Simulation summary

We ran RPBE//rev-vdW-DF2 on the reaction HI* → H* + I* on Ru(0001) precovered with 0.6 cymene per nm² (1.59 nm² cell, cymene: p-cymene) (remark: an adsorbed state may be short-lived; the path may rise further; only an estimate, as no saddle converged) and found that its E<sub>a</sub> from the adsorbed reactant is 0.12 eV.

We ran r2SCAN+rVV10//rev-vdW-DF2 on the reaction SiCH3* → CH3* + Si* on Si-terminated NiSi2(111) precovered with 5.2 CH3 per nm² (1.15 nm² surface supercell) (remark: the same calculation in rev-vdW-DF2 missed its lab check on clean surfaces' barriers) and found that its E<sub>a</sub> from the adsorbed reactant is 1.20 eV, its reverse barrier referenced to the products adsorbed separately is 1.33 eV and its ΔE<sub>a</sub>,app (covered − clean), with gas-phase reference states is 0.14 eV.

When the reaction CH3CH2C* → CH3CHC* + H* on Si/Ti-terminated Ti5Si3(0001) is calculated with RPBE//rev-vdW-DF2 (remark: the program warned about an electronic state; the barrier may be too low, as DFT didn't follow the whole path), the E<sub>a</sub> from the adsorbed reactant is 0.88 eV.

We ran RPBE//rev-vdW-DF2 on the surface reaction CH(ad) → C(ad) + H(ad) on Rh(211) with coadsorbed carbon at 5.6 atoms/nm² (1.07 nm² surface supercell) (remark: the layer rearranges into a lower form than its reference; the layer has a lower arrangement that the search missed; the surface itself rearranges; counts from the reactant's rearranged layer) and found that its E<sub>a</sub> from the adsorbed reactant is 1.20 eV and its reverse barrier referenced to the products adsorbed separately is 0.66 eV.

When the reaction cyclo[C(CH2)CCCHCH]* → cyclo[C(CH)CCCHCH]* + H* on Al-terminated D023-ZrAl3(110) is calculated with optB88-vdW//rev-vdW-DF2 (remark: the same calculation in rev-vdW-DF2 missed its lab check), the E<sub>a</sub> from the adsorbed reactant is 1.44 eV.

When the reaction Mo(PF3)6* → Mo(PF3)5* + PF3* on Si-terminated tetragonal MoSi2(112) precovered with 2.4 H per nm² (1.65 nm² cell) is calculated with RPBE//rev-vdW-DF2 (remark: the reactant is unbound in this method, so this means little), the E<sub>a</sub> from the adsorbed reactant is 1.49 eV.

We ran rev-vdW-DF2 on Ir(acac)(CO)<sub>2</sub>(a) → Ir(CO)<sub>2</sub>(a) + acac(a) on O-covered Ir(111), 5.0 O per nm² (1.61 nm² cell, acac: acetylacetonate) (remark: this method missed its lab check on clean surfaces' barriers; only an estimate, as no saddle converged) and found that its E<sub>a</sub> from the adsorbed reactant is 1.07 eV, its TS energy vs. gas-phase reactant is -1.42 eV and its ΔE<sub>a</sub>,app (covered − clean), with gas-phase reference states is 0.40 eV.

We ran RPBE//rev-vdW-DF2 on the elementary step CH<sub>3</sub>NH* → CH<sub>3</sub>* + NH* on RuAl(110) with mixed Al/Ru termination and found that its E<sub>a</sub> from the adsorbed reactant is 1.52 eV.

When the reaction HI* → H* + I* on Co/Si-terminated CoSi(100) precovered with 6.0 I per nm² (1.17 nm² cell) is calculated with optB88-vdW//rev-vdW-DF2 (remark: the same calculation in rev-vdW-DF2 missed its lab check on clean surfaces' barriers), the E<sub>a</sub> from the adsorbed reactant is 0.73 eV, the reverse barrier referenced to the products adsorbed separately is 0.75 eV and the TS energy vs. gas-phase reactant is 0.38 eV.

When the reaction Pt(CH3)(cod)* → Pt(cod)* + CH3* on Pt(111) (cod: 1,5-cyclooctadiene) is calculated with r2SCAN+rVV10//rev-vdW-DF2 (remark: the same calculation in rev-vdW-DF2 missed its lab check), the E<sub>a</sub> from the adsorbed reactant is 0.50 eV.

When the reaction AlH(CH3)2* → Al(CH3)2* + H* on Al-terminated Al3Ta(110) precovered with 17.2 Al per nm² (1.4 nm² cell) is calculated with optB88-vdW//rev-vdW-DF2 (remark: the same calculation in rev-vdW-DF2 missed its lab check on clean surfaces' barriers), the E<sub>a</sub> from the adsorbed reactant is 0.46 eV, the reverse barrier referenced to the products adsorbed separately is 0.30 eV, the TS energy vs. gas-phase reactant is -0.75 eV and the ΔE<sub>a</sub>,app (covered − clean), with gas-phase reference states is 0.45 eV.

When the reaction HCO* → CO* + H* on Al-terminated Ni2Al3(10-11) is calculated with RPBE//rev-vdW-DF2 (remark: a much lower path may exist), the E<sub>a</sub> from the adsorbed reactant is 1.32 eV.

When the reaction SiH<sub>2</sub>I<sub>2</sub>* → SiH<sub>2</sub>I* + I* on Ru/Si-terminated CsCl-type RuSi(110) with 6.2 CO per nm² preadsorbed (0.97 nm² surface supercell) is calculated with rev-vdW-DF2 (remark: this method missed its lab check on clean surfaces' barriers; it may split as it lands; the saddle has no imaginary mode on a rigid slab), the E<sub>a</sub> from the adsorbed reactant is 1.24 eV.

When SiI<sub>3</sub>OCH<sub>3</sub>(ads) → CH<sub>3</sub>O(ads) + SiI<sub>3</sub>(ads) on ZrSi<sub>2</sub>(021) (Si termination, axis order c < a < b) is calculated with optB88-vdW//rev-vdW-DF2 (remark: the same calculation in rev-vdW-DF2 missed its lab check; the path may rise further; only an estimate, as no saddle converged; further bonds break past the saddle), the E<sub>a</sub> from the adsorbed reactant is 0.17 eV and the TS energy vs. gas-phase reactant is -0.80 eV.

We ran r2SCAN+rVV10//rev-vdW-DF2 on the reaction Ni(CH2CHCH2)(Cp)* → Ni(Cp)* + CH2CHCH2* on Al/Ni-terminated NiAl(110) precovered with 4.3 C2H5 per nm² (0.94 nm² cell) (remark: the same calculation in rev-vdW-DF2 missed its lab check on clean surfaces' barriers; the layer rearranges into a higher form than its reference, and a lower one may exist; DFT didn't follow the whole path) and found that its E<sub>a</sub> from the adsorbed reactant is 1.67 eV and its TS energy vs. gas-phase reactant is 1.02 eV.

We ran r2SCAN+rVV10//rev-vdW-DF2 on the reaction Sc(cyclo[CCHCHCHCH])Cp2* → ScCp2* + cyclo[CCHCHCHCH]* on Sc/Si-terminated ScSi(010) (axes c < a < b) (remark: the same calculation in rev-vdW-DF2 missed its lab check; an adsorbate's ring lies on the surface, and has nearly left its metal; the saddle has no imaginary mode on a rigid slab; the barrier may be too low, as DFT didn't follow the whole path) and found that its E<sub>a</sub> from the adsorbed reactant is 0.95 eV.

When SiH(CH<sub>3</sub>)<sub>3</sub>(ad) → Si(CH<sub>3</sub>)<sub>3</sub>(ad) + H(ad) on Cp/Mo(110) (Cp precoverage 2.3 × 10¹⁴ cm⁻²) (1.75 nm² surface supercell) is calculated with optB88-vdW//rev-vdW-DF2 (remark: the same calculation in rev-vdW-DF2 missed its lab check on clean surfaces' barriers; an adsorbed state may be short-lived), the E<sub>a</sub> from the adsorbed reactant is 0.12 eV.

We ran rev-vdW-DF2 on SiH<sub>2</sub>Cl<sub>2</sub>* → SiH<sub>2</sub>Cl* + Cl* on the Ni-terminated δ-Ni<sub>2</sub>Si(100) surface (b < a < c setting) with 13.4 Si/nm² preadsorbed (1.05 nm² surface supercell) (remark: this method missed its lab check on clean surfaces' barriers; the surface itself rearranges) and found that its E<sub>a</sub> from the adsorbed reactant is 0.39 eV, its reverse barrier referenced to the products adsorbed separately is 1.76 eV and its TS energy vs. gas-phase reactant is -0.04 eV.

We ran RPBE//rev-vdW-DF2 on Al(N(CH<sub>3</sub>)<sub>2</sub>)2I* ⟶ Al(N(CH<sub>3</sub>)<sub>2</sub>)2* + I* over Al/Cu-terminated η2-CuAl(001) (cell axes b < c < a) and found that its E<sub>a</sub> from the adsorbed reactant is 0.63 eV and its TS energy vs. gas-phase reactant is -0.97 eV.

We ran rev-vdW-DF2 on the reaction NiCp(NO)* → Ni(NO)* + (Cp)* on Ni(111) (remark: this method missed its lab check; only an estimate, as no saddle converged) and found that its E<sub>a</sub> from the adsorbed reactant is 0.59 eV and its TS energy vs. gas-phase reactant is -1.59 eV.

When the reaction Cu(CF3C(O)CC(CF3)O)(cod)* → Cu(cod)* + CF3C(O)CC(CF3)O* on Al-terminated θ-CuAl2(001) (cod: 1,5-cyclooctadiene) is calculated with rev-vdW-DF2 (remark: this method missed its lab check), the E<sub>a</sub> from the adsorbed reactant is 0.15 eV.

We ran r2SCAN+rVV10//rev-vdW-DF2 on the reaction Hf(N(CH3)2)3* → Hf(N(CH3)2)2* + N(CH3)2* on Hf/N-terminated HfN(100) (remark: the same calculation in rev-vdW-DF2 missed its lab check) and found that its E<sub>a</sub> from the adsorbed reactant is 1.09 eV.

We ran r2SCAN+rVV10//rev-vdW-DF2 on adsorbed SiH<sub>3</sub>CH<sub>3</sub> splitting into adsorbed CH<sub>3</sub> and adsorbed SiH<sub>3</sub> on the Si-terminated (10-12) facet of TaSi<sub>2</sub>, precovered with 7.9 CH<sub>3</sub>O nm⁻² (1.53 nm² surface supercell) (remark: the same calculation in rev-vdW-DF2 missed its lab check on clean surfaces' barriers; the surface itself rearranges; the layer rearranges into a lower form than its reference; an adsorbed state may be short-lived; it may split as it lands; the layer has a lower arrangement that the search missed; the barrier may be too high, as the path starts above the reactants' lowest state; counts from the reactant's rearranged layer; the top may be too high, as its layer is in a higher form than the reactant's; the search may have missed a lower arrangement of the layer; may include a further rebuilding of the surface) and found that its E<sub>a</sub> from the adsorbed reactant is 3.61 eV.

We ran optB88-vdW//rev-vdW-DF2 on the dissociation of adsorbed SiH<sub>3</sub>Cl into adsorbed SiH<sub>2</sub>Cl and adsorbed H on the Si-terminated (011) surface of MnP-type RhSi (b < a < c setting) precovered with 10.1 F per nm² (1.58 nm² surface supercell) (remark: the same calculation in rev-vdW-DF2 missed its lab check on clean surfaces' barriers; the surface itself rearranges; the layer rearranges into a lower form than its reference; an adsorbed state may be short-lived; the layer has a lower arrangement that the search missed; the saddle has no imaginary mode on a rigid slab; counts from the reactant's rearranged layer; may include a further rebuilding of the surface; the saddle is mainly another motion than the bond's breaking) and found that its E<sub>a</sub> from the adsorbed reactant is 0.10 eV.

We ran r2SCAN+rVV10//rev-vdW-DF2 on the splitting of SiH<sub>3</sub>CH<sub>3</sub>* into CH<sub>3</sub>* and SiH<sub>3</sub>* on the silicon-terminated (110) face of Mo<sub>3</sub>Si already carrying 5.9 adsorbed iodine atoms per square nanometer (1.35 nm² surface supercell) (remark: the same calculation in rev-vdW-DF2 missed its lab check on clean surfaces' barriers; the layer rearranges into a higher form than its reference, and a lower one may exist) and found that its E<sub>a</sub> from the adsorbed reactant is 1.54 eV and its TS energy vs. gas-phase reactant is 1.31 eV.

When the reaction H2* → 2 H* on Si-terminated tetragonal WSi2(112) precovered with 9.6 H per nm² (1.24 nm² cell) is calculated with rev-vdW-DF2 (remark: this method missed its lab check on clean surfaces' barriers), the E<sub>a</sub> from the adsorbed reactant is 1.37 eV, the TS energy vs. gas-phase reactant is 1.29 eV and the ΔE<sub>a</sub>,app (covered − clean), with gas-phase reference states is 0.70 eV.

We ran r2SCAN+rVV10//rev-vdW-DF2 on the reaction Co(tmeda)Cl2* → Co(CH3N(CH3)CH2CHN(CH3)CH3)Cl2* + H* on Si-terminated CoSi2(111) precovered with 6.1 Co per nm² (1.49 nm² cell, tmeda: tetramethylethylenediamine) (remark: the same calculation in rev-vdW-DF2 missed its lab check on clean surfaces' barriers; an adsorbed state may be short-lived; the barrier may be too high, as the path starts above the reactants' lowest state) and found that its E<sub>a</sub> from the adsorbed reactant is 1.51 eV.

When cyclo[CH<sub>2</sub>CH<sub>2</sub>CH<sub>2</sub>CHCH]* → cyclo[CH<sub>2</sub>CH<sub>2</sub>CHCHCH]* + H* over Si-terminated HfSi(210) in the b < c < a axis setting is calculated with r2SCAN+rVV10//rev-vdW-DF2 (remark: the same calculation in rev-vdW-DF2 missed its lab check), the E<sub>a</sub> from the adsorbed reactant is 0.90 eV and the TS energy vs. gas-phase reactant is -0.12 eV.

When the reaction C2H4* → 2 CH2* on Si-terminated PtSi(011) (axes b < a < c) precovered with 15.8 Si per nm² (1.58 nm² surface supercell) is calculated with optB88-vdW//rev-vdW-DF2 (remark: the same calculation in rev-vdW-DF2 missed its lab check on clean surfaces' barriers; the surface itself rearranges; the layer rearranges into a higher form than its reference, and a lower one may exist; the barrier may be too high, as the path starts above the reactants' lowest state; the search may have missed a lower arrangement of the layer), the E<sub>a</sub> from the adsorbed reactant is 2.48 eV.

We ran optB88-vdW//rev-vdW-DF2 on SiH<sub>3</sub>F* → SiH<sub>3</sub>* + F* on the Ni/Si-terminated NiSi(010) surface (lattice parameters b < a < c) (remark: the same calculation in rev-vdW-DF2 missed its lab check) and found that its E<sub>a</sub> from the adsorbed reactant is 0.64 eV and its TS energy vs. gas-phase reactant is -0.14 eV.

We ran rev-vdW-DF2 on the reaction cyclo[CH(SiI2)CHCHCHCH]* → cyclo[CH(SiI)CHCHCHCH]* + I* on Si-terminated C49-TiSi2(021) (axes a < c < b) (remark: this method missed its lab check) and found that its E<sub>a</sub> from the adsorbed reactant is 0.09 eV.